At the PBEsol level, intermetallic TlGaAl2 [P2/m, no. 10] (remark: doubtful) shows a mixing enthalpy with respect to R-3m GaAl and R-3m TlAl of 62.60 meV per atom.
At the r²SCAN+rVV10 level, a (0 1 0) slab of intermetallic Fe2CoNi [Cm, no. 8] (3.8 Å slab) shows a near-Fermi-level density of states (DOS, window half-width ≈ 0.2 eV) of 0.773 states/eV per atom, a spin polarization P close to the Fermi level of -64.88 % and a maximum local spin moment of 3.099 μB.
According to PBE, a neutral carbon vacancy in Mo3C2P [R32, no. 155] (calculated in a cell of 24 atoms) has an average outward displacement of the defect's nearest neighbors of 0.074 angstrom and a maximum change in position of a host atom of 0.102 angstrom.
At the PW91 level, a neutral nickel vacancy in cobalt nickel sulfide CoNi2S4 [I4_1/amd, no. 141] (calculated in a cell of 28 atoms) shows a near-Fermi-level density of states (DOS, window half-width ≈ 0.4 eV) of 0.603 states/eV per atom.
At the MACE-MPA-0 (machine-learned potential) level, MgHgZnTe3 [Imm2] shows a ΔE_f of -0.5 eV per atom.
At the PBEsol level, Zn3CdS3Se [R3m, no. 160] shows a Voigt–Reuss–Hill shear modulus of 26.96 GPa, an isotropic Young's modulus in the Voigt–Reuss–Hill (VRH) scheme of 71.71 GPa, a stiffness matrix element C11 of 114.4 GPa and a stiffness matrix element C12 of 53.90 GPa.
According to PBE, Al4PAs2Sb [P3m1] has a V/N of 24 Å³ per atom.
According to PBEsol, a (0 1 0) slab of ZnBeSTe [Cm, no. 8] (9.7 Å slab) has an IP of 5.7 eV.